| compound | system | functional | remark | result |
|---|---|---|---|---|
| a Si dangling bond (backed by three O) near the interface of SiO2 on the polar faces of 4H-SiC | 4.6 Å into the amorphous SiO2 from interface 1, the Si face, (0001), of 4H-SiC against SiO2, total charge 0, reaction: Si• + H2S → Si-SH + H | RPBE + transition-state theory with a kT/h prefactor | one path at one site in one model; no saddle lies above both ends; not checked against measurements | log10 of the forward rate constant (s⁻¹) from the ZPE-corrected barrier at 125 °C 9.5; log10 of the forward rate constant (s⁻¹) from the ZPE-corrected barrier at 400 °C 11.1 |
| Si dangling bond back-bonded to three Si atoms near the HfSiO₄/Si(001) interface | 0.5 Å into the Si from interface 2, the lower (001) face of Si against HfSiO4, total charge 0, reaction: Si• + HF → Si-F + H | HSE06 + transition-state theory with a kT/h prefactor | one path at one site in one model; the released atom ends up bonded, not free; not checked against measurements | log10 of the forward rate constant (s⁻¹) from the ZPE-corrected barrier at 125 °C -2.9; log10 of the forward rate constant (s⁻¹) from the ZPE-corrected barrier at 400 °C 3.8; zero-point-corrected log10 of the reverse reaction rate in s⁻¹ at 125 °C -6.7; zero-point-corrected log10 of the reverse reaction rate in s⁻¹ at 400 °C 1.5 |